DFT results

We ran HSE06 (relaxed in HSE06) on F_O in a-InGaZnO4 (cooling rate 270 K/ps) (Fermi level at E_c, μ referenced to ½E[F2] and ½E[O2]) (remark: a learned potential made the glass; not checked against measurements; some of its traps are shallow in r2SCAN, and may ionise in a larger cell) and found that its standard deviation over sites of the formation energy (charge -1) is 0.49 eV.